Simulation summary

When a Zn atom (bonded to 4 O at 1.93 to 2.07 Å) in amorphous InGaZnO4 of low density (5.24 g/cm³) (defect-free, quenched sample 3) is calculated with DFT (r2SCAN) (remark: such values missed their lab check; a learned potential made the glass), the ⁶⁷Zn C_Q is 19.5 MHz and the asymmetry parameter of the nuclear quadrupole interaction is 0.80.